Computed values

At the DFT (r2SCAN) level, a Zn atom (bonded to 4 O; to 5 O without the defect; 2.91 Å from the defect) at an O vacancy holding two H (charge +2; as one H on metal and a hydroxyl; the missing O was bonded to 2 In and 2 Zn; nearest metals In at 2.0 Å, In at 2.2 Å, Zn at 2.2 Å, Zn at 2.3 Å and Ga at 3.4 Å) in amorphous InGaZnO4 with a low mass density of 5.24 g cm⁻³ (remark: not checked against measurements; a learned potential made the glass; without the cell's charged background, about 0.2 eV higher per unit of positive charge; with the core hole its sign may differ) shows an initial-state Zn 1s binding-energy shift (relative to its element's mean in the defect-free film) of 0.53 eV and an initial-state Zn 1s binding-energy shift (relative to the same atom without the defect) of 0.56 eV.